Calculated properties

1. Mg₂RhIn₃ (space group P6₃/mmc): r2SCAN bandwidth of hyperbolic dispersion 0.00 eV, ⟨ε2^inter⟩ (800–2500 nm) 37
2. Mg₂IrGe₂ (space group C2/m): r2SCAN bandwidth of hyperbolic dispersion 0.00 eV, ⟨ε2^inter⟩ (800–2500 nm) 29
3. SrMg8Al4 (space group I4/mmm): r2SCAN bandwidth of hyperbolic dispersion 0.00 eV, ⟨ε2^inter⟩ (800–2500 nm) 65
4. Mg₂Ni₇Al₁₂ (space group P-6): r2SCAN bandwidth of hyperbolic dispersion 0.00 eV, ⟨ε2^inter⟩ (800–2500 nm) 47
5. SrCu₂Ga₅ (space group Immm): r2SCAN bandwidth of hyperbolic dispersion 0.00 eV, ⟨ε2^inter⟩ (800–2500 nm) 43
6. BaZn2GaAl (space group I-4m2): r2SCAN bandwidth of hyperbolic dispersion 0.00 eV, ⟨ε2^inter⟩ (800–2500 nm) 22
7. Y₄NiIr₂ (space group R-3m): r2SCAN bandwidth of hyperbolic dispersion 0.00 eV, ⟨ε2^inter⟩ (800–2500 nm) 25
8. TaNb3Mo4 (space group Pmmm): r2SCAN bandwidth of hyperbolic dispersion 0.00 eV, ⟨ε2^inter⟩ (800–2500 nm) 31
9. NiInGa₄ (space group P2₁/m): r2SCAN bandwidth of hyperbolic dispersion 0.00 eV, ⟨ε2^inter⟩ (800–2500 nm) 78
10. Cu4Au4Al3 (space group I4/mmm): r2SCAN bandwidth of hyperbolic dispersion 0.00 eV, ⟨ε2^inter⟩ (800–2500 nm) 48
11. Ba₂Zn₆In (space group P-3m1): r2SCAN bandwidth of hyperbolic dispersion 0.00 eV, ⟨ε2^inter⟩ (800–2500 nm) 49
12. Y₆ZnSe₂S₃ (space group C2/m): r2SCAN bandwidth of hyperbolic dispersion 0.00 eV, ⟨ε2^inter⟩ (800–2500 nm) 22
13. La₃Zn₂In₃ (space group Immm): r2SCAN bandwidth of hyperbolic dispersion 0.00 eV, ⟨ε2^inter⟩ (800–2500 nm) 37
14. La₂Ir₃AuSi₄ (space group P-4m2): r2SCAN bandwidth of hyperbolic dispersion 0.00 eV, ⟨ε2^inter⟩ (800–2500 nm) 40
15. NbVMo₃ (space group Cmcm): r2SCAN bandwidth of hyperbolic dispersion 0.00 eV, ⟨ε2^inter⟩ (800–2500 nm) 42
16. NbPdAu (space group Pnma): r2SCAN bandwidth of hyperbolic dispersion 0.00 eV, ⟨ε2^inter⟩ (800–2500 nm) 31